{"formula": "the reaction cyclo[C(CC)CCHCHCH]* → CCHCHCHCCC* on Al/Ni-terminated NiAl(110)", "xc": "optB88-vdW//rev-vdW-DF2", "remark": "the same calculation in rev-vdW-DF2 missed its lab check", "activation barrier relative to the adsorbed reactant [eV]": 1.53}
{"formula": "the reaction CFCCHC(CF2)O* → CF2CCHCCF* + O* on Al-terminated θ-CuAl2(001)", "xc": "r2SCAN+rVV10//rev-vdW-DF2", "remark": "the same calculation in rev-vdW-DF2 missed its lab check", "activation barrier relative to the adsorbed reactant [eV]": 1.08}
{"formula": "reaction SiH2OCH(CH2N(CH3)2)(CH3)* → SiHOCH(CH2N(CH3)2)(CH3)* + H* on Ni/Si-terminated NiSi(010) (axes b < a < c)", "xc": "optB88-vdW//rev-vdW-DF2", "remark": "the same calculation in rev-vdW-DF2 missed its lab check; further bonds break past the saddle", "activation barrier relative to the adsorbed reactant [eV]": 0.29}
{"formula": "the reaction SiH2CH3* → SiHCH3* + H* on Si-terminated Mo5Si3(110)", "xc": "RPBE//rev-vdW-DF2", "remark": "the barrier may be too low, as DFT didn't follow the whole path", "activation barrier relative to the adsorbed reactant [eV]": 0.53}
{"formula": "SiCl₂CH₂CHCH₂* decomposition to CH₂CHCH₂* + SiCl₂* on an Ni-terminated δ-Ni₂Si(100) slab with axes labelled so that b < a < c", "xc": "optB88-vdW//rev-vdW-DF2", "remark": "the same calculation in rev-vdW-DF2 missed its lab check", "activation barrier relative to the adsorbed reactant [eV]": 0.97}
{"formula": "reaction Ru(CH2CHCHCH)(PhEt)* → Ru(PhEt)* + CH2CHCHCH* on Ru(10-11)", "case": "PhEt: ethylbenzene", "xc": "RPBE//rev-vdW-DF2", "remark": "the saddle has no imaginary mode on a rigid slab; the barrier may be too low, as DFT didn't follow the whole path", "activation barrier relative to the adsorbed reactant [eV]": 0.37}
{"formula": "the reaction CCHCHC(C)O* → CCHCHCC* + O* on Ir(211)", "xc": "RPBE//rev-vdW-DF2", "remark": "the barrier may be far too high, as the path may not begin at the reactant's lowest pose", "activation barrier relative to the adsorbed reactant [eV]": 1.39}
{"formula": "reaction TaCp(CO)3* → TaCp(CO)2* + CO* on Al-terminated Al3Ta(110)", "xc": "RPBE//rev-vdW-DF2", "activation barrier relative to the adsorbed reactant [eV]": 0.95}
{"formula": "the reaction CHNH* → CH* + NH* on Ni(111)", "xc": "rev-vdW-DF2", "remark": "this method missed its lab check", "activation barrier relative to the adsorbed reactant [eV]": 0.83}
{"formula": "the reaction CHNH2* → NH2* + CH* on Mo(321)", "xc": "RPBE//rev-vdW-DF2", "activation barrier relative to the adsorbed reactant [eV]": 0.61}
{"formula": "dissociation step CHCHCHCCCH(a) → CHCHCHCC(a) + CH(a) on the Si-terminated (101̄1) slab of hexagonal MoSi₂", "xc": "RPBE//rev-vdW-DF2", "activation barrier relative to the adsorbed reactant [eV]": 1.47}
{"formula": "transfer of a single fluorine atom from adsorbed Al(N(CH₃)₂)F₂ to the aluminum-terminated Al₃Ti(110) surface leaving adsorbed Al(N(CH₃)₂)F", "xc": "optB88-vdW//rev-vdW-DF2", "remark": "the same calculation in rev-vdW-DF2 missed its lab check", "activation barrier relative to the adsorbed reactant [eV]": 0.64, "transition-state level on the energy profile, with the gas-phase reactant as zero [eV]": -1.88}
{"formula": "the reaction CH3CH* → CH3C* + H* on N/Ti-terminated TiN(100)", "xc": "RPBE//rev-vdW-DF2", "activation barrier relative to the adsorbed reactant [eV]": 1.03}
{"formula": "the reaction cyclo[CH(SiI2)CHCHCHCH]* → cyclo[CH(SiI)CHCHCHCH]* + I* on Si-terminated C54-TiSi2(111)", "xc": "r2SCAN+rVV10//rev-vdW-DF2", "remark": "the same calculation in rev-vdW-DF2 missed its lab check", "activation barrier relative to the adsorbed reactant [eV]": 0.08}
{"formula": "bond scission of adsorbed NH₂NH that gives NH₂N* and H* on copper (111)", "xc": "optB88-vdW//rev-vdW-DF2", "remark": "the same calculation in rev-vdW-DF2 missed its lab check", "activation barrier relative to the adsorbed reactant [eV]": 1.54}
{"formula": "the reaction Mo(HN(CH3)2)(N(CH3)2)3(NH)* → Mo(N(CH3)2)3(NH)* + HN(CH3)2* on Mo/N-terminated β-Mo2N(001)", "xc": "rev-vdW-DF2", "remark": "this method missed its lab check; the barrier may be too low, as DFT didn't follow the whole path; a much lower path may exist; the saddle is mainly another motion than the bond's breaking", "activation barrier relative to the adsorbed reactant [eV]": 1.85}
{"formula": "the reaction CHCCHCHCHC* → CCHCHCHC* + CH* on Ru/Si-terminated CsCl-type RuSi(110)", "xc": "RPBE//rev-vdW-DF2", "remark": "the barrier may be too low, as DFT didn't follow the whole path", "activation barrier relative to the adsorbed reactant [eV]": 1.70}
{"formula": "elementary step CCCCC* → CCCC* + C* on IrAl(110) with mixed Al/Ir termination", "xc": "rev-vdW-DF2", "remark": "this method missed its lab check", "activation barrier relative to the adsorbed reactant [eV]": 2.03}
{"formula": "the reaction WOF4* → WF4* + O* on Si-terminated tetragonal WSi2(112)", "xc": "rev-vdW-DF2", "remark": "this method missed its lab check; a lower path, on which other bonds change too, may exist; only an estimate, as no saddle converged", "activation barrier relative to the adsorbed reactant [eV]": 1.37, "transition-state level on the energy profile, with the gas-phase reactant as zero [eV]": 0.81}
{"formula": "the reaction CH3CH2O* → CH3CHO* + H* on Co(0001)", "xc": "optB88-vdW//rev-vdW-DF2", "remark": "the same calculation in rev-vdW-DF2 missed its lab check", "activation barrier relative to the adsorbed reactant [eV]": 0.95}
{"formula": "SiFI(ads) → SiI(ads) + F(ads) on Si-terminated NbSi₂(101̄2)", "xc": "rev-vdW-DF2", "remark": "this method missed its lab check; the surface itself rearranges", "activation barrier relative to the adsorbed reactant [eV]": 0.43}
{"formula": "AlHF(ads) → AlF(ads) + H(ads) on Al-terminated RuAl(100)", "xc": "RPBE//rev-vdW-DF2", "activation barrier relative to the adsorbed reactant [eV]": 0.79}
{"formula": "NH₂N* → NH₂* + N* on the Hf/N-terminated HfN(100) surface", "xc": "rev-vdW-DF2", "remark": "this method missed its lab check; the program warned about an electronic state", "activation barrier relative to the adsorbed reactant [eV]": 0.76}
{"formula": "the reaction SiClI2* → SiClI* + I* on Si-terminated ZrSi2(021) (axes c < a < b)", "xc": "RPBE//rev-vdW-DF2", "activation barrier relative to the adsorbed reactant [eV]": 0.25}